optB86b-vdW gives trigonal InSbSe [P3m1, no. 156] a volumetric mass density of 5.62 g/cm³ and an energy above the lowest-energy combination of other phases of 31 meV/atom.